Simulation summary

- rhombohedral ZnInAsSe [R3m, no. 160]: G₀W₀@r2SCAN (with r2SCAN's spin-orbit coupling added) theoretical direct bandgap Eg,dir (G0W0 with SOC) 0.99 eV, theoretical difference between the direct and fundamental band gaps (G0W0+SOC) 0.00 eV